First-principles data

Hf6PdIn2 (P-62m), neutral Hf-on-In antisite, 27-atom simulation cell, with respect to the elemental phases
functional: PET-OMat-S (machine-learned potential)
ΔEf: 0.54 eV

Ga7AlSe5S3 (P3m1), neutral S-on-Se antisite (site 5 of 5), 48-atom simulation cell, with respect to the elemental phases
functional: HSE06+D3(BJ)
remark: doubtful: it includes the strain energy of another functional's geometry
ΔEf: -0.34 eV

manganese selenide (R-3m), neutral missing Mn atom (7-fold site), 24-atom cell, Se-rich growth conditions
functional: HSE06
remark: not the ground state; doubtful: it includes the strain energy of another functional's geometry
ΔEf: -0.48 eV

Ti2W3N5 (P-6m2), neutral W vacancy (site 1 of 2), 40-atom cell, from the pure elements
functional: SCAN+rVV10
remark: doubtful: it includes the strain energy of another functional's geometry
ΔEf: 2.79 eV